Calculated properties

At the DFT-PBEsol level, AsSbSeTe2 (C2, No. 5) (under 3 GPa pressure) shows a first-shell Se bond distance (max.) of 2.703 angstrom and a volumetric strain of -8.902 %. According to DFT-r2SCAN, TiSe (Pnma, No. 62) (-1.6% uniaxial strain parallel to [001]) has a first-shell Se bond distance (max.) of 2.754 angstrom and a mean lateral strain ε_lat of 0.444 %.